Sc-Au-Cu-Zn compound Sc3Au2CuZn3 (P31m), neutral interstitial hydrogen atom (H_i), 27-atom cell by BLYP → density of states within about 0.4 eV of the Fermi level 0.652 states/eV per atom
ZrNb2Ti3Ge2Si (Amm2) by r2SCAN → mean distance from Nb to its 11 nearest neighbours 2.916 Å
MnSn4TeSe4 (I4/m) by PBEsol → magnetic moment 0.5 μB per atom
NiAl3 (Pnma), Fe substituting for Al (3-fold site), 1 in 24 by PET-OMat-S (machine-learned potential) → substitution energy 0.3 eV